DFT results

LC-ωPBE-D3(BJ)/SMD//B3LYP-D4 predicts that the aqueous cleavage of the Si-O bond of SiF3-OAl(OH)3⁻ (a cluster model of a silicate of Al) by water (3 further explicit waters, in pure water, an alternative to the lowest path found, associative path) (remark: this method missed its lab check; the metal has fewer neighbors than in many solids, so may react far more easily than its film; the metal may hold too few waters; forms with a further bridge, which can be much lower, were left out) has a Gibbs energy barrier at 25 °C (largest rise from the reactants or any minimum reached first) of 55.6 kJ/mol.

RPBE ΔSCF on r2SCAN+rVV10 geometries predicts that a surface Al atom (bonded to 8 Al, and to W of the adsorbate; 0.1 Å below the adsorbate-free surface's top heavy atom; one of 3 alike) beside the adsorbed product of the step W(CO)5* → W(CO)4* + CO* (earlier: W(CO)6 dissociates at its bond to CO) on bare Al(111) slab (coverage 0.91 per nm²) (remark: its lab check passed, but had no case like this; the product may have lower forms) has a core-level Al 2p3/2 binding energy (from the Fermi level, calibrated to one measured line) of 72.62 eV and a core-level Al 2p3/2 binding-energy shift (relative to the substrate's own line) of -0.02 eV.

transition-state theory on ωB97M-V//r2SCAN+rVV10 gives the etch step (*O)Si(OH)3 + H2O(g) → *OH + Si(OH)4(g) (H2O breaking the last Si-O back bond, with a neighbouring group of the surface as the proton's relay; once the site has reacted with 1 H2O) on amorphous SiO2 surface with 4.1 OH nm⁻² (at a site where one Si atom starts bonded to O at 1.61, O at 1.62, O at 1.63, O at 1.64 Å, 1.45 nm² cell) (remark: r2SCAN+rVV10 missed its lab check on barriers; a higher saddle may lie on the way; one patch of a glass that a learned potential made; one site of one small amorphous model; the products lie above the transition state; the surface is metastable, as it has a lower form) a log10 of the rate constant of crossing the barrier in s⁻¹ (from the adsorbed state, 25 °C) of -11.0, a log10 of the rate constant of crossing the barrier in s⁻¹ (from the adsorbed state, 250 °C) of -1.2 and a log10 of the rate constant of crossing the barrier in s⁻¹ (from the adsorbed state, 600 °C) of 4.0.

PBEsol ΔSCF on r2SCAN+rVV10 geometries predicts that an N atom (in C6H14N; bonded to 2 C, and to Ti of the surface) of the adsorbed product of the step SiH3* → SiH2* + H* (earlier: SiH3(NiPr2) dissociates at its bond to NiPr2) on bare anatase TiO2(101) (coverage 0.86 per nm²) (remark: its lab check passed, but had no case like this; the product may have lower forms) has a core-level N 1s binding energy (from the vacuum level of the adsorbate-free surface, calibrated to one measured line) of 402.84 eV.

harmonic transition-state theory on r2SCAN+rVV10//rev-vdW-DF2 predicts that I2* → 2 I* on Si/Ti-terminated Ti5Si3(0001) (remark: the same calculation in rev-vdW-DF2 missed its lab check on barriers; run without spin, with rev-vdW-DF2's change with spin added; the program warned about an electronic state; no saddle was found on the path; a reactant or product has no intact minimum) has a log10 of the backward rate constant in s⁻¹ (300 °C, per site at unit coverages) of -18.1.

DD-PBE0 on HSE06 geometries gives the (S_N + Va_Al) complex in wurtzite aluminum nitride (space group P63mc) (charge +1, spin 3/2, about Cs symmetry, nucleus: Al with 4 N at 1.88 to 1.89 Å, 1.88 Å from the atom with the most spin, mean of 2 alike, the lower in isotropic coupling's size of 2 such) (remark: the ground state is unsure) a quadrupole coupling eQVzz/h of ²⁷Al of 3.96 MHz and a net spin on the atom (in its Voronoi cell) of 0.001 electrons.

rev-vdW-DF2 gives SiH2I2 adsorbed on Si-terminated Mo3Si(110) precovered with 8.9 Cl per nm² (1.35 nm² cell) (remark: it may split as it lands) a net Bader charge on the adsorbate of 0.05 e, a work function change on adsorption of -0.06 eV and a highest harmonic wavenumber of the adsorbate of 2201 cm-1.

r2SCAN+rVV10 predicts that one N2 molecule in Hf2Si2O5N2 glass (at one cell's bottleneck, in a ring of 1 Hf, 5 Si, 4 N and 2 O atoms, centred 2.15 Å from the nearest atom of the undisturbed glass, closest contact N to O 2.32 Å) (remark: a learned potential made the glass; for the intact gas, which may also react with the glass) has a length of the hop over the barrier of 4.3 Å, a largest net move of an atom of the glass in the hop over the barrier of 0.6 Å, a barrier of that single hop from its shallower side (at coarser settings) of 0.68 eV and a barrier of that single hop from its deeper side (at coarser settings) of 1.66 eV.